B1 F1 O3 Si1 in R3 by G0W0@r2SCAN → calculated smallest direct gap from G0W0 with spin-orbit coupling 10.65 eV, calculated G₀W₀+SOC gap difference E_g(direct) − E_g(fundamental) 0.20 eV